Simulation summary

Task: estimate the LDA result for polar o-Hf0.5Zr0.5O2 with 6.25% of the cations replaced by Ge (Hf15Zr15Ge2O64 SQS (one configuration), (111) film, in-plane strain -1% biaxial, single domain, long axis labelled 1, polarization axis labelled 3 with its sense taken from the fluorite parent) (remark: not checked against measurements).
Answer: e33 piezoelectric coefficient -2.07 C/m2, e31 piezoelectric coefficient -1.75 C/m2, e32 piezoelectric coefficient -1.88 C/m2, e15 piezoelectric coefficient -0.28 C/m2 and e24 piezoelectric coefficient 0.91 C/m2